{"formula": "CH3 on (CH3)3CN/Mo(321) at a precoverage of 3.0 (CH3)3CN/nm²", "case": "surface cell area 1.67 nm²", "xc": "rev-vdW-DF2", "remark": "the layer has a lower arrangement that the search missed; the search may have missed a lower arrangement of the layer", "net charge of the adsorbed species by Bader analysis [e]": -0.47, "Δφ on adsorption [eV]": -0.03, "highest unscaled harmonic adsorbate frequency ω_max [cm-1]": 2981}
{"formula": "Ir(acac)(CO)2 on Ir(211) at a precoverage of 5.5 H per nm²", "case": "1.82 nm² cell, acac: acetylacetonate", "xc": "rev-vdW-DF2", "remark": "an adsorbed state may be short-lived", "net charge of the adsorbed species by Bader analysis [e]": -0.17, "Δφ on adsorption [eV]": -0.70, "highest unscaled harmonic adsorbate frequency ω_max [cm-1]": 3064}